First-principles data

Task: estimate the optB88-vdW result for bcc Ta.
Answer: change in relaxed volume from rev-vdW-DF2's 1.0 %

Task: estimate the DD-RSH-CAM result for zirconium substituting for hafnium (Zr_Hf) in HfSiO4 (#141) (remark: this charge state isn't settled).
Answer: distance from the Zr atom to its nearest neighbour, O (charge -1) 2.21 Å, displacement of the Zr atom from the lattice site (charge -1) 0.00 Å, distance from the Zr atom to its nearest neighbour, O (charge -2) 2.19 Å and displacement of the Zr atom from the lattice site (charge -2) 0.03 Å

Task: estimate the optB88-vdW//rev-vdW-DF2 result for the reaction CH3C(CH)CH* → CH3CCH* + CH* on Al/Ir-terminated IrAl(110) (remark: not checked against measurements).
Answer: reaction energy (each species adsorbed separately) 0.21 eV

Q: What does optB86b-vdW give for an antiparallel bilayer of PtSe2 in AbC AcB stacking (under a vertical pressure of 1 GPa, sites lettered from the bottom, anions in capitals) (remark: not checked against measurements)?
A: The valence band maximum relative to the vacuum above is -5.115 eV and the conduction band minimum relative to the vacuum above is -4.667 eV.

Task: estimate the ωB97X-D3(BJ) result for Ir(acac) + NH3 → IrH(acac)(NH2) (oxidative addition, gas phase) (acac: acetylacetonate).
Answer: Hirshfeld charge on the Ir in the first reactant 0.05 e, N-H distance (reacting bond in the second reactant) 1.01 Å, N-H Mayer bond order (reacting bond in the second reactant) 1.00 and Hirshfeld charge on the N in the second reactant -0.33 e

Task: estimate the r²SCAN result for an O atom (bonded to 2 In, 1 Ga and 1 Zn; 3.91 Å from the defect) at interstitial H (charge -1; as H on metal; nearest metals Zn at 1.6 Å, Ga at 2.0 Å, Zn at 2.2 Å, Zn at 2.8 Å and Ga at 2.9 Å) in InGaZnO4 quenched into the amorphous state at 3 K ps⁻¹ (remark: such values missed their lab check; a learned potential made the glass; usually not the lowest form at this charge).
Answer: quadrupole coupling C_Q of ¹⁷O 2.80 MHz and field-gradient asymmetry η 0.64

Task: estimate the ωB97M-V//ωB97X-D3(BJ) result for the gas-phase dissociation SnCl4(thf) → SnCl3(thf) + Cl (thf: tetrahydrofuran) (remark: not checked against measurements).
Answer: bond dissociation energy at 0 K 3.47 eV

Q: What does ωB97M-V//ωB97X-D3(BJ) give for the gas-phase dissociation AsO(OH)⁺ → AsO + OH⁺ (remark: not checked against measurements)?
A: The dissociation energy at 0 K is 6.44 eV.